First-principles data

When ordered Mg₀.₇₅Zn₀.₂₅O (Pm3̄m, no. 221) is calculated with r²SCAN+D4, the theoretical minimum direct band gap is 4.362 eV.